When the surface step NH<sub>3</sub>* + Cl* → NH<sub>2</sub>* + HCl* on an Mo(321) slab carrying 7.2 preadsorbed Cl atoms per nm² (simulation cell of 1.11 nm² in the surface plane) is calculated with RPBE//rev-vdW-DF2 (remark: not checked against measurements), the energy of reaction with all species adsorbed separately is 1.12 eV.

When a loss peak (mostly the O-H stretch of hydrogen-bonded OH bonded to Si; the lower in wavenumber of 2 such) in the infrared difference spectrum (after less before, reacting groups only, field normal to the surface, 20 cm-1 line width) of the step Ge-O-H* + HfCl4 → Ge-O-HfCl3* + HCl (earlier: GeCl4 binds at O-H and loses Cl as HCl, then H2O replaces the grafted group's Cl with OH, releasing HCl (three times)) on (101)-oriented alpha-cristobalite SiO<sub>2</sub> with 4.9 Q3 Si-OH surface sites per nm² (lateral cell size 1.6 nm²) is calculated with r2SCAN+rVV10 (remark: not checked against measurements; the product may have lower forms), the infrared (IR) absorption intensity lost per simulation cell, as for one line of the same height is 98 km/mol.